Simulation summary

Crystal  Space group  Theory  Bulk modulus [GPa]  experiment
ScSi3  #63  DFT-PBEsol  101  -
Ag16Sn7WTe16Se8  Pm  r2SCAN+rVV10  42  -
ErIrGa  #62  DFT-r2SCAN  140  -
BaEu7Er8Te16  R-3m  r2SCAN+rVV10  54  -
α-V2O5  #59  r2SCAN+U  64  bulk modulus 50 GPa
GdNiGa3Ge  #107  DFT-r2SCAN  91  -
ordered Mg0.5Zn0.5Te0.75Se0.25  #5  r2SCAN+rVV10  48  -
SrNiSn4  #63  DFT-r2SCAN  57  -
BiScO4  P2/c  r2SCAN+rVV10  153  -
Ba6Ca7  R-3m  DFT-PBEsol  13  -
CuGaTeS  Cc  DFT-r2SCAN  67  -
BaZr4S8  R-3m  DFT-r2SCAN  41  -
Cu2InBS4  #82  r2SCAN+rVV10  96  -
spinel Ni2GeO4  -  r2SCAN+U  208  bulk modulus 203 GPa
Ca2Al2O5  #46  r2SCAN+rVV10  159  -
BaSrO2  P4/mmm  DFT-r2SCAN  83  -